First-principles data

Q: What does HSE06 give for C10H10Cu2O12 (P21/c)?
A: The calculated electronic band gap is 3.74 eV.

Q: What does HSE06 give for KLiZrO3 (Cmcm)?
A: The calculated electronic band gap is 5.27 eV.